Computed values

- the reaction Ru(Me-amd)* → Ru(CH3NC(CH3)NCH2)* + H* on Ru/Si-terminated CsCl-type RuSi(110), Me-amd: N,N'-dimethylacetamidinate: harmonic transition-state theory on r2SCAN+rVV10//rev-vdW-DF2 (remark: the same calculation in rev-vdW-DF2 missed its lab check on barriers) log₁₀ of the forward rate constant k_f (s⁻¹) at 200 °C 4.0, log₁₀ of the forward rate constant k_f (s⁻¹) at 300 °C 5.5, log₁₀ of the forward rate constant k_f (s⁻¹) at 400 °C 6.6, log10 of the site-normalized backward rate constant in s⁻¹ at unit coverages, 300 °C 6.3